| Crystal | Space group | Theory | Result |
|---|---|---|---|
| YNiRhB2C | I-4m2 | r2SCAN | C11 315 GPa; C12 155 GPa; C13 151 GPa; C33 339 GPa; C44 61.9 GPa; C66 166 GPa |
| AgSnTeSe4 | Imma | r2SCAN+rVV10 | C44 20.4 GPa; C55 14.2 GPa; C66 7.3 GPa |
| Y6RuS4 | Cmcm | r2SCAN | C11 148 GPa; C12 67.7 GPa; C13 46.8 GPa; C22 131 GPa; C23 51.8 GPa; C33 150 GPa |
| AgGaAl4S8 | P-42m | r2SCAN | C11 73.6 GPa; C12 46.9 GPa; C13 28.2 GPa; C33 54.9 GPa; C44 19.4 GPa; C66 51.5 GPa |
| CaMg6In2 | P4/mmm | r2SCAN | C11 43.4 GPa; C12 40.1 GPa; C13 31.5 GPa; C33 65.9 GPa; C44 27.7 GPa; C66 27.9 GPa |
| Ba2Cu2P2Te2O13 | C2/c | r2SCAN | C46 -10.6 GPa |
| Y2NiB10 | Pbam | r2SCAN | C11 349 GPa; C12 163 GPa; C13 55.1 GPa; C22 366 GPa; C23 46.5 GPa; C33 493 GPa |
| AgCd2InS4 | Cm | r2SCAN+rVV10 | C11 81.5 GPa; C12 46.8 GPa; C13 49.2 GPa; C22 82.5 GPa; C23 50.7 GPa; C33 77.7 GPa |
| InSbO3 | R-3 | r2SCAN+rVV10 | C11 148 GPa; C12 52.2 GPa; C13 15.6 GPa; C33 23.2 GPa; C44 11.0 GPa; C14 2.4 GPa |
| AgZnF4 | P2_1/c | r2SCAN | C11 124 GPa; C12 87.5 GPa; C13 71.1 GPa; C22 111 GPa; C23 72.5 GPa; C33 121 GPa |
| Zr6In2C | P4/mmm | r2SCAN | C11 199 GPa; C12 67.6 GPa; C13 80.4 GPa; C33 155 GPa; C44 70.9 GPa; C66 69.0 GPa |
| skutterudite Co2Ge3S3 | - | r2SCAN | C15 -0.9 GPa |
| CrPd2Au | P4/mmm | r2SCAN | C11 211 GPa; C12 124 GPa; C13 139 GPa; C33 206 GPa; C44 80.5 GPa; C66 73.8 GPa |
| MgHfF6 | R-3 | r2SCAN | C11 43.6 GPa; C12 -28.1 GPa; C13 9.7 GPa; C33 69.4 GPa; C44 29.6 GPa; C14 -14.9 GPa |
| Na2Ti6O13 | C2/m | r2SCAN | C44 59.9 GPa; C55 35.1 GPa; C66 9.8 GPa; C15 6.3 GPa; C25 -1.0 GPa; C35 19.9 GPa |
| AgAu5Ga2 | Immm | r2SCAN | C11 113 GPa; C12 110 GPa; C13 91.1 GPa; C22 171 GPa; C23 135 GPa; C33 156 GPa |
| La8Ir3Pt2 | P-1 | r2SCAN | C44 10.3 GPa; C55 11.8 GPa; C66 11.6 GPa; C14 -1.7 GPa; C15 -2.0 GPa; C16 2.0 GPa |
| Pr3ReO7 | Cmcm | r2SCAN | C44 53.1 GPa; C55 79.7 GPa; C66 68.6 GPa |
| La2CoTiO6 | P2_1/c | r2SCAN+U | C46 -0.7 GPa |
| WPd2Ag | P4/mmm | r2SCAN | C11 344 GPa; C12 82.3 GPa; C13 143 GPa; C33 230 GPa; C44 83.2 GPa; C66 40.1 GPa |
| Ti2MoZn | Fm-3m | r2SCAN | C11 208 GPa; C12 129 GPa; C44 57.7 GPa |
| CdZnGe2P4 | I-4 | r2SCAN | C16 0.0 GPa |
| Al2O3 | C2/m | r2SCAN | C44 122 GPa; C55 39.9 GPa; C66 60.5 GPa; C15 -2.2 GPa; C25 -42.9 GPa; C35 29.5 GPa |
| LaY2Bi2 | P4/mbm | r2SCAN+rVV10 | C11 117 GPa; C12 40.1 GPa; C13 27.4 GPa; C33 105 GPa; C44 33.4 GPa; C66 41.5 GPa |